Computed values

At the r2SCAN meta-GGA level, IrSn3S (space group C2/c) shows a hole effective mass along the b axis of 0.072 m_e, a mh* at 2° from [10−1] of 0.076 m_e and a mh* at 2° from [101] of 0.23 m_e.

According to r2SCAN+rVV10, PoBr (space group C2/m) has a hole effective mass mh* at 13° from the (001) normal of 0.50 m_e, a hole effective mass mh* at 13° from [100] of 2.7 m_e and a hole effective mass along the b axis of 2.8 m_e.